First-principles data

[DFT-r2SCAN] hexagonal Zr2Fe3Ni (space group P63/mmc): interband ε2 (3 eV) = 18, interband ε2 (5 eV) = 9.4
[r2SCAN+rVV10] tetragonal La4Ni4Bi3Sb5 (space group P-4m2): interband ε2 (0.5 eV) = 83, interband ε2 (0.75 eV) = 41, interband ε2 (1 eV) = 25, interband ε2 (1.25 eV) = 13, interband ε2 (1.5 eV) = 10, interband ε2 (2 eV) = 13